DFT results

1. triclinic cupric tungstate: r2SCAN shifted to the HSE06 gap photon energy at which the direct absorption coefficient reaches 1 μm⁻¹ 3.59 eV, theoretical absorption onset energy minus bandgap 0.07 eV, photon energy at which the direct absorption coefficient reaches 10 μm⁻¹ 3.90 eV, α_dir(589 nm) 0.00 per μm, maximum theoretical PV efficiency for a 0.5-micrometer-thick absorber (direct absorption only) 0.9 %
2. Fr₄TlBr₅ in I4, No. 79: r2SCAN shifted to the HSE06 gap + spin-orbit coupling photon energy at which the direct absorption coefficient reaches 1 μm⁻¹ 4.39 eV, theoretical absorption onset energy minus bandgap 0.01 eV, photon energy at which the direct absorption coefficient reaches 10 μm⁻¹ 4.39 eV, α_dir(589 nm) 0.00 per μm, maximum theoretical PV efficiency for a 0.5-micrometer-thick absorber (direct absorption only) 0.0 %
3. C₂₈H₁₆Cu₂F₈N₂O₁₀ in P1̄, No. 2: r2SCAN+rVV10 shifted to the HSE06 gap photon energy at which the direct absorption coefficient reaches 1 μm⁻¹ 4.24 eV, theoretical absorption onset energy minus bandgap 0.14 eV, photon energy at which the direct absorption coefficient reaches 10 μm⁻¹ 5.68 eV, α_dir(589 nm) 0.00 per μm, maximum theoretical PV efficiency for a 0.5-micrometer-thick absorber (direct absorption only) 0.0 %
4. C18H28N4O2S2Si in P-1: r2SCAN+rVV10 shifted to the HSE06 gap photon energy at which the direct absorption coefficient reaches 1 μm⁻¹ 4.01 eV, theoretical absorption onset energy minus bandgap 0.07 eV, photon energy at which the direct absorption coefficient reaches 10 μm⁻¹ 4.05 eV, α_dir(589 nm) 0.00 per μm, maximum theoretical PV efficiency for a 0.5-micrometer-thick absorber (direct absorption only) 0.0 %
5. K₂LiCrCl₆ in P3̄m1, No. 164: r2SCAN+U+rVV10 shifted to the HSE06 gap photon energy at which the direct absorption coefficient reaches 1 μm⁻¹ 4.36 eV, theoretical absorption onset energy minus bandgap 0.26 eV, photon energy at which the direct absorption coefficient reaches 10 μm⁻¹ 4.62 eV, α_dir(589 nm) 0.00 per μm, maximum theoretical PV efficiency for a 0.5-micrometer-thick absorber (direct absorption only) 0.0 %
6. C11H16N2O4S in P21: r2SCAN+rVV10 shifted to the HSE06 gap photon energy at which the direct absorption coefficient reaches 1 μm⁻¹ 3.67 eV, theoretical absorption onset energy minus bandgap 0.02 eV, photon energy at which the direct absorption coefficient reaches 10 μm⁻¹ 4.38 eV, α_dir(589 nm) 0.00 per μm, maximum theoretical PV efficiency for a 0.5-micrometer-thick absorber (direct absorption only) 0.5 %
7. K₂LiTbCl₆ in P2₁/c, No. 14: r2SCAN+rVV10 shifted to the HSE06 gap (remark: 4f levels left out) photon energy at which the direct absorption coefficient reaches 1 μm⁻¹ 6.80 eV, theoretical absorption onset energy minus bandgap 0.03 eV, photon energy at which the direct absorption coefficient reaches 10 μm⁻¹ 6.87 eV, α_dir(589 nm) 0.00 per μm, maximum theoretical PV efficiency for a 0.5-micrometer-thick absorber (direct absorption only) 0.0 %
8. Fr₂ThF₆ in Immm, No. 71: r2SCAN shifted to the HSE06 gap photon energy at which the direct absorption coefficient reaches 1 μm⁻¹ 8.45 eV, theoretical absorption onset energy minus bandgap 0.52 eV, photon energy at which the direct absorption coefficient reaches 10 μm⁻¹ 9.06 eV, α_dir(589 nm) 0.00 per μm, maximum theoretical PV efficiency for a 0.5-micrometer-thick absorber (direct absorption only) 0.0 %
9. C₅H₈F₄N₂O in C2/c, No. 15: r2SCAN+rVV10 shifted to the HSE06 gap photon energy at which the direct absorption coefficient reaches 1 μm⁻¹ 6.54 eV, theoretical absorption onset energy minus bandgap 0.14 eV, photon energy at which the direct absorption coefficient reaches 10 μm⁻¹ 7.88 eV, α_dir(589 nm) 0.00 per μm, maximum theoretical PV efficiency for a 0.5-micrometer-thick absorber (direct absorption only) 0.0 %
10. RbTl₂MnCl₅ in I4/mcm, No. 140: r2SCAN+U+rVV10 shifted to the HSE06 gap photon energy at which the direct absorption coefficient reaches 1 μm⁻¹ 4.07 eV, theoretical absorption onset energy minus bandgap 0.05 eV, photon energy at which the direct absorption coefficient reaches 10 μm⁻¹ 4.84 eV, α_dir(589 nm) 0.00 per μm, maximum theoretical PV efficiency for a 0.5-micrometer-thick absorber (direct absorption only) 0.0 %
11. Y2NICl2 in C2/m: r2SCAN+rVV10 shifted to the HSE06 gap photon energy at which the direct absorption coefficient reaches 1 μm⁻¹ 3.12 eV, theoretical absorption onset energy minus bandgap 0.26 eV, photon energy at which the direct absorption coefficient reaches 10 μm⁻¹ 4.06 eV, α_dir(589 nm) 0.00 per μm, maximum theoretical PV efficiency for a 0.5-micrometer-thick absorber (direct absorption only) 3.1 %
12. ScI2Cl in C2/m: r2SCAN+rVV10 shifted to the HSE06 gap photon energy at which the direct absorption coefficient reaches 1 μm⁻¹ 3.18 eV, theoretical absorption onset energy minus bandgap 0.11 eV, photon energy at which the direct absorption coefficient reaches 10 μm⁻¹ 3.49 eV, α_dir(589 nm) 0.00 per μm, maximum theoretical PV efficiency for a 0.5-micrometer-thick absorber (direct absorption only) 2.8 %
13. TlCo₂CrCl₈ in R3̄, No. 148: r2SCAN+U+rVV10 shifted to the HSE06 gap photon energy at which the direct absorption coefficient reaches 1 μm⁻¹ 2.97 eV, theoretical absorption onset energy minus bandgap 0.07 eV, photon energy at which the direct absorption coefficient reaches 10 μm⁻¹ 3.10 eV, α_dir(589 nm) 0.00 per μm, maximum theoretical PV efficiency for a 0.5-micrometer-thick absorber (direct absorption only) 4.8 %
14. C₁₄H₁₄AgN₅O₃ in P2/c, No. 13: r2SCAN+rVV10 shifted to the HSE06 gap photon energy at which the direct absorption coefficient reaches 1 μm⁻¹ 3.13 eV, theoretical absorption onset energy minus bandgap 0.16 eV, photon energy at which the direct absorption coefficient reaches 10 μm⁻¹ 3.64 eV, α_dir(589 nm) 0.00 per μm, maximum theoretical PV efficiency for a 0.5-micrometer-thick absorber (direct absorption only) 2.2 %
15. C16H12N2O in P-1: r2SCAN+rVV10 shifted to the HSE06 gap photon energy at which the direct absorption coefficient reaches 1 μm⁻¹ 3.78 eV, theoretical absorption onset energy minus bandgap 0.06 eV, photon energy at which the direct absorption coefficient reaches 10 μm⁻¹ 3.84 eV, α_dir(589 nm) 0.00 per μm, maximum theoretical PV efficiency for a 0.5-micrometer-thick absorber (direct absorption only) 0.3 %
16. Mg₂(OH)₃Cl in Pnma, No. 62: r2SCAN shifted to the HSE06 gap photon energy at which the direct absorption coefficient reaches 1 μm⁻¹ 6.94 eV, theoretical absorption onset energy minus bandgap 0.09 eV, photon energy at which the direct absorption coefficient reaches 10 μm⁻¹ 7.57 eV, α_dir(589 nm) 0.00 per μm, maximum theoretical PV efficiency for a 0.5-micrometer-thick absorber (direct absorption only) 0.0 %
17. Si(NH₂)₂F₂ in C2/m, No. 12: r2SCAN+rVV10 shifted to the HSE06 gap photon energy at which the direct absorption coefficient reaches 1 μm⁻¹ 7.86 eV, theoretical absorption onset energy minus bandgap 0.36 eV, photon energy at which the direct absorption coefficient reaches 10 μm⁻¹ 9.28 eV, α_dir(589 nm) 0.00 per μm, maximum theoretical PV efficiency for a 0.5-micrometer-thick absorber (direct absorption only) 0.0 %
18. C₁₅H₁₃Cl₂NO₂ in P1̄, No. 2: r2SCAN+rVV10 shifted to the HSE06 gap photon energy at which the direct absorption coefficient reaches 1 μm⁻¹ 4.07 eV, theoretical absorption onset energy minus bandgap 0.08 eV, photon energy at which the direct absorption coefficient reaches 10 μm⁻¹ 4.26 eV, α_dir(589 nm) 0.00 per μm, maximum theoretical PV efficiency for a 0.5-micrometer-thick absorber (direct absorption only) 0.0 %
19. SrY₂Si₃O₁₀ in P1̄, No. 2: r2SCAN shifted to the HSE06 gap photon energy at which the direct absorption coefficient reaches 1 μm⁻¹ 7.35 eV, theoretical absorption onset energy minus bandgap 0.53 eV, photon energy at which the direct absorption coefficient reaches 10 μm⁻¹ 7.85 eV, α_dir(589 nm) 0.00 per μm, maximum theoretical PV efficiency for a 0.5-micrometer-thick absorber (direct absorption only) 0.0 %
20. Cs₂H₃AsSeO₈ in P1̄, No. 2: r2SCAN shifted to the HSE06 gap photon energy at which the direct absorption coefficient reaches 1 μm⁻¹ 6.49 eV, theoretical absorption onset energy minus bandgap 0.40 eV, photon energy at which the direct absorption coefficient reaches 10 μm⁻¹ 7.36 eV, α_dir(589 nm) 0.00 per μm, maximum theoretical PV efficiency for a 0.5-micrometer-thick absorber (direct absorption only) 0.0 %
21. NaVO(PO4) in P21/c: r2SCAN+U shifted to the HSE06 gap photon energy at which the direct absorption coefficient reaches 1 μm⁻¹ 3.22 eV, theoretical absorption onset energy minus bandgap 0.24 eV, photon energy at which the direct absorption coefficient reaches 10 μm⁻¹ 4.87 eV, α_dir(589 nm) 0.00 per μm, maximum theoretical PV efficiency for a 0.5-micrometer-thick absorber (direct absorption only) 2.4 %
22. RbInSiO₄ in P31c, No. 159: r2SCAN shifted to the HSE06 gap photon energy at which the direct absorption coefficient reaches 1 μm⁻¹ 5.53 eV, theoretical absorption onset energy minus bandgap 0.87 eV, photon energy at which the direct absorption coefficient reaches 10 μm⁻¹ 5.85 eV, α_dir(589 nm) 0.00 per μm, maximum theoretical PV efficiency for a 0.5-micrometer-thick absorber (direct absorption only) 0.0 %
23. C₈H₁₂Br₂O₄ in P2₁/c, No. 14: r2SCAN+rVV10 shifted to the HSE06 gap photon energy at which the direct absorption coefficient reaches 1 μm⁻¹ 5.74 eV, theoretical absorption onset energy minus bandgap 0.06 eV, photon energy at which the direct absorption coefficient reaches 10 μm⁻¹ 5.80 eV, α_dir(589 nm) 0.00 per μm, maximum theoretical PV efficiency for a 0.5-micrometer-thick absorber (direct absorption only) 0.0 %
24. ZnVF₅ in C2/c, No. 15: r2SCAN+U shifted to the HSE06 gap photon energy at which the direct absorption coefficient reaches 1 μm⁻¹ 5.47 eV, theoretical absorption onset energy minus bandgap 1.72 eV, photon energy at which the direct absorption coefficient reaches 10 μm⁻¹ 6.38 eV, α_dir(589 nm) 0.00 per μm, maximum theoretical PV efficiency for a 0.5-micrometer-thick absorber (direct absorption only) 0.1 %